## C₂₁H₁₆NOP (space group P1̄)
r2SCAN+rVV10 results
electrons per atom (filled shells, O 2p): 4.7
band centre from the valence band top (filled shells, O 2p): -3.30 eV
electrons per atom (filled shells, N 2p): 3.7
band centre from the valence band top (filled shells, N 2p): -6.43 eV

## ScFe4B4 (space group P42/n)
r2SCAN results
electrons per atom (filled shells, Sc 3d): 1.7
band centre from the Fermi level (filled shells, Sc 3d): -2.86 eV
electrons per atom (filled shells, Fe 3d): 6.8
band centre from the Fermi level (filled shells, Fe 3d): -2.78 eV
electrons per atom (filled shells, B 2p): 2.7
band centre from the Fermi level (filled shells, B 2p): -4.48 eV

## Ba2Nd2Co4O11 (space group P2/m)
r2SCAN+U results
electrons per atom (filled shells, O 2p): 5.1
band centre from the Fermi level (filled shells, O 2p): -3.15 eV

## Ca₂CuPd₄Sb₃ (space group P4̄m2)
r2SCAN results
electrons per atom (filled shells, Sb 5p): 3.8
band centre from the Fermi level (filled shells, Sb 5p): -3.39 eV